DFT results

The (001) surface plane of P10 Si7 Sr1 in P1 was studied in DFT (r2SCAN), where its specific surface energy equals 0.73 J m⁻².

Within r2SCAN+rVV10, the (21-34) surface of Ho3ScO6 in R-3 is found to have a specific surface energy of 1.61 J m⁻².

The (101) surface of Cd5TeS4 in I-4m2 was studied in r2SCAN+rVV10 (remark: may be polar), where its specific surface energy equals 0.57 J m⁻².

The (111) surface plane of Ni1 Tc1 in I41/amd (without spin polarization) was studied in DFT (r2SCAN), where its specific surface energy equals 2.85 J m⁻².

The (101) surface plane of Al1 K1 O3 Rb2 in Cmme was studied in DFT (r2SCAN), where its specific surface energy equals 0.50 J m⁻².

The (11-20) surface of Mn6Co6Ga3Ge in R-3m was studied in DFT (r2SCAN), where its specific surface energy equals 1.84 J m⁻².

Within DFT (PBEsol), the (150) surface plane of Nb1 Si1 Ti2 in P42/n is found to have a specific surface energy of 2.40 J m⁻².

The (10-17) surface plane of dolomite-type barium titanium borate was studied in DFT (r2SCAN), where its specific surface energy equals 0.68 J m⁻².

Within DFT (r2SCAN), the (0001) surface plane of Th2Zn17-type Sm2Fe15Al2 is found to have a specific surface energy of 1.91 J m⁻².

Within DFT (r2SCAN), the (023) surface plane of Li3 Mo1 O4 in Pmmn is found to have a specific surface energy of 0.48 J m⁻².

The (10-11) surface plane of Al1 Co1 Fe4 in P3m1 was studied in DFT (r2SCAN), where its specific surface energy equals 2.45 J m⁻².

The (011) surface plane of silver selenate in Fddd was studied in r2SCAN+rVV10, where its specific surface energy equals 0.49 J m⁻².

The (10-12) surface plane of Cd2 Mn1 Te3 in P3m1 was studied in r2SCAN+rVV10, where its specific surface energy equals 0.45 J m⁻².

The (310) surface plane of Ni6 Pb1 Y12 in Im-3 was studied in DFT (r2SCAN), where its specific surface energy equals 1.21 J m⁻².

Within DFT (r2SCAN), the (100) surface plane of Al3 C4 Y5 in P4/mbm is found to have a specific surface energy of 1.58 J m⁻².

Within r2SCAN+U, the (11-20) surface plane of Cu1 La1 O3 in R-3c is found to have a specific surface energy of 1.24 J m⁻².